K2CdSiTe4 (I-42m), I-42m order with 33% unlike pairs
functional: r2SCAN+SOC
remark: doubtful: it includes the strain energy of another functional's geometry
total energy with respect to the I-42m configuration with 100% unlike-atom pairs: 80.11 meV atom⁻¹